compound, space group, system, functional, remark, result
KTlI₂, No. 166, "(112̄0) slab, thickness t = 12.3 Å", mTASK, -, electron affinity 0.4 eV
Ca3Cu2Ga9, Immm, -, r2SCAN+SOC, doubtful: it includes the strain energy of another functional's geometry, ΔEf -0.4 eV atom⁻¹
Ge4Sb2Te7, R-3m, "neutral Te-on-Sb antisite, 52-atom cell", HSE06, -, theoretical widest band gap in the vicinity of the Fermi level 0.322 eV; theoretical highest occupied to lowest unoccupied eigenvalue gap 0.000 eV
Ti₄GeSb₇, No. 6, "neutral V_Sb defect (site 3 of 7), pure-element reservoirs, 24-atom supercell", PBEsol, -, defect formation enthalpy ΔHf 2.2 eV
Mg₃Pt₁₂Bi, No. 123, "neutral V_Mg defect (site 2 of 2), pure-element reservoirs, 32-atom supercell", PET-OMAD-S (machine-learned potential), -, defect formation enthalpy ΔHf 3.2 eV
SrCaNiSi₃, No. 189, -, SOGGA, doubtful: it includes the strain energy of another functional's geometry, Ca₂NiSi₃–Sr₂NiSi₃ mixing energy (P6̄2m endmembers as reference) -17.81 meV atom⁻¹
Zr4TiZn, Cmmm, "neutral Zr vacancy (site 1 of 2), 36-atom cell, from the pure elements", vdW-DF3-opt1, doubtful: it includes the strain energy of another functional's geometry, defect formation enthalpy ΔHf 2.4 eV
laitakarite (Bi₄Se₃), No. 166, "In_Bi defect (6-fold site), 1 out of 16", optB86b-vdW, -, theoretical highest occupied to lowest unoccupied eigenvalue gap 0.000 eV
Nb₃W₁₃, No. 38, -, MACE-MPA-0 (machine-learned potential), -, Debye temperature from elastic constants 370.0 K
NbMo₂, No. 139, "(001) slab, thickness t = 14.3 Å", r2SCAN+SOC, -, γ_surf 3.9 J m⁻²
Nb₂CN, No. 44, "(100) slab, thickness t = 7.4 Å", PBEsol, -, density of electronic states g(E) within roughly 0.2 eV on either side of the Fermi level 0.712 states/eV per atom
BaZn2Sb2, P-3m1, "(11-20) surface, 4.5 Å film", optB88-vdW, -, ionization energy 3.7 eV